Compound, Space group, Method, Computed E_gap [eV]
C2H5NaO6P2Zn, P21/c, r²SCAN+rVV10, 5.4
C24H36N2NiO8, P1, HSE06, 5.0